Simulation summary

formula & space group & case & theory & remark & result & measured \\
\hline
hexagonal close-packed Ta & - & - & AM05 & - & average DOS within approximately ±0.2 eV of the Fermi level 1.224 states/eV per atom; Fermi-surface average of v_F 5.216 10⁵ m/s & - \\
AlCu2Rh & Pmm2, orthorhombic & - & PBEsol & - & average DOS within approximately ±0.2 eV of the Fermi level 0.408 states/eV per atom & - \\
Co7Ni & P-6m2 & on the lattice of Co7Pd & r2SCAN & - & average DOS within approximately ±0.2 eV of the Fermi level 0.798 states/eV per atom; spin polarization P close to the Fermi level -68.76 %; highest spin moment of any atom 1.908 μB & - \\
CaGaGeLa & Amm2, orthorhombic & on the lattice of CaLaGaSi & HSE06 & - & average DOS within approximately ±0.2 eV of the Fermi level 0.324 states/eV per atom; Fermi-surface average of v_F 4.227 10⁵ m/s; G_VRH 38.83 GPa; E_VRH 95.60 GPa; Poisson's ratio (Voigt–Reuss–Hill average) 0.231; v_L (polycrystal) 4.660 km/s & - \\
AgF2 & Cmce, orthorhombic & - & TM & - & average DOS within approximately ±0.2 eV of the Fermi level 0.571 states/eV per atom & - \\
MnSb2Ti & P-3m1, trigonal & - & TASK & - & average DOS within approximately ±0.2 eV of the Fermi level 0.283 states/eV per atom; Fermi-surface average of v_F 4.306 10⁵ m/s; spin polarization P close to the Fermi level 1.16 %; highest spin moment of any atom 4.143 μB & - \\
Sc5GaTe4 & I4/m & at 0.5 GPa & LDA & - & average DOS within approximately ±0.2 eV of the Fermi level 0.528 states/eV per atom & - \\
KNaZnCdBiSb & P3m1 & - & r2SCAN & - & average DOS within approximately ±0.2 eV of the Fermi level 0.049 states/eV per atom & - \\
CGaV2 MAX phase & - & - & HSE06 & - & average DOS within approximately ±0.2 eV of the Fermi level 0.421 states/eV per atom & - \\
GaMnNbRu & F-43m, cubic & - & TM & - & average DOS within approximately ±0.2 eV of the Fermi level 0.832 states/eV per atom; Fermi-surface average of v_F 2.063 10⁵ m/s; spin polarization P close to the Fermi level -89.95 %; highest spin moment of any atom 1.015 μB & - \\
MoTa5 & Cmmm, orthorhombic & at 12 GPa & PBEsol & - & average DOS within approximately ±0.2 eV of the Fermi level 1.055 states/eV per atom & - \\
AsCu5Ti & P4/mmm, tetragonal & on the lattice of TiNi5As & PBEsol & - & average DOS within approximately ±0.2 eV of the Fermi level 0.640 states/eV per atom & - \\
Cu3SbS4 & P-43m & - & MVS & - & average DOS within approximately ±0.2 eV of the Fermi level 0.310 states/eV per atom & - \\
Al2FeMn4O & P-3m1, trigonal & - & r2SCAN & - & average DOS within approximately ±0.2 eV of the Fermi level 0.511 states/eV per atom; spin polarization P close to the Fermi level -51.86 %; highest spin moment of any atom 3.859 μB & - \\
In3O & P6322, hexagonal & - & SCAN & - & average DOS within approximately ±0.2 eV of the Fermi level 0.184 states/eV per atom & - \\
HfTe2 & P63mc, hexagonal & -1.6% biaxial strain in the (0001) plane & LDA & - & average DOS within approximately ±0.2 eV of the Fermi level 0.297 states/eV per atom & - \\
Ni2Se & Cmcm & +2% uniaxial strain along [001], other dimensions held & HSE06 & - & average DOS within approximately ±0.2 eV of the Fermi level 0.503 states/eV per atom & - \\
AgIn3Ir2Y3 & P-62m, hexagonal & - & PBEsol & - & average DOS within approximately ±0.2 eV of the Fermi level 0.642 states/eV per atom & - \\
Nb6Cr2Sn & Imm2 & +3% biaxial strain in the (001) plane & WC & - & average DOS within approximately ±0.2 eV of the Fermi level 1.118 states/eV per atom & - \\
C4MoSi2W & P3m1, trigonal & - & PBEsol & - & average DOS within approximately ±0.2 eV of the Fermi level 0.440 states/eV per atom & - \\
1T-CNb2S2 & P-3m1, trigonal & - & mBEEF & - & average DOS within approximately ±0.2 eV of the Fermi level 0.292 states/eV per atom & - \\
C3MoTaTi & P3m1, trigonal & - & HSEsol & - & average DOS within approximately ±0.2 eV of the Fermi level 0.265 states/eV per atom & - \\
LuNi5 & P6/mmm, hexagonal & +3% uniaxial strain along [0001], other dimensions held & HSE06 & doubtful: the run may have ended in a false, metastable or unconverged electronic or spin state & average DOS within approximately ±0.2 eV of the Fermi level 0.354 states/eV per atom; spin polarization P close to the Fermi level -31.09 %; highest spin moment of any atom 0.856 μB & - \\
HfNi2Ru4Zn & Amm2, orthorhombic & - & HSEsol & - & average DOS within approximately ±0.2 eV of the Fermi level 0.615 states/eV per atom & - \\
InNi2Pt & I-4m2, tetragonal & - & r²SCAN+rVV10 & - & average DOS within approximately ±0.2 eV of the Fermi level 1.262 states/eV per atom; Fermi-surface average of v_F 2.390 10⁵ m/s & - \\
Ge4NiV5 & Pm, monoclinic & - & PBEsol & - & average DOS within approximately ±0.2 eV of the Fermi level 0.753 states/eV per atom & - \\
Nb2Ti3V4 & P-3m1, trigonal & - & LDA & - & average DOS within approximately ±0.2 eV of the Fermi level 1.258 states/eV per atom & - \\
AuCu2Hf3Zn3 & P-62m, hexagonal & - & optB88-vdW & - & average DOS within approximately ±0.2 eV of the Fermi level 0.664 states/eV per atom & - \\
Cu3Ti2 & P4/nmm, tetragonal & +1.12% shear strain between [100] and [001] & PBEsol & - & average DOS within approximately ±0.2 eV of the Fermi level 0.484 states/eV per atom; spin polarization P close to the Fermi level -4.46 %; highest spin moment of any atom 0.239 μB; energy difference ΔE with respect to the unstrained lattice 0.465 meV atom⁻¹; shearing stress 0.996 GPa & - \\
Ba2CoAgN & P4/mmm & - & r²SCAN+rVV10 & - & average DOS within approximately ±0.2 eV of the Fermi level 0.437 states/eV per atom & - \\
MnTe2 & Cmce, orthorhombic & -1.6% biaxial strain in the (001) plane & LDA & - & average DOS within approximately ±0.2 eV of the Fermi level 0.657 states/eV per atom; spin polarization P close to the Fermi level -39.88 %; highest spin moment of any atom 2.204 μB; energy difference ΔE with respect to the unstrained lattice 2.669 meV atom⁻¹; ⟨σ_∥⟩ (tension positive) -1.091 GPa & unstrained MnTe2 (cubic, Pa-3): ordered moment = 5 μB (for Mn, 4.2 K) \\
SnU & R-3m, rhombohedral & +1.6% uniaxial strain along [0001] & PBEsol+SOC & - & average DOS within approximately ±0.2 eV of the Fermi level 2.359 states/eV per atom; highest spin moment of any atom 1.651 μB; largest single-atom μ_orb (magnitude) 0.793 μB & - \\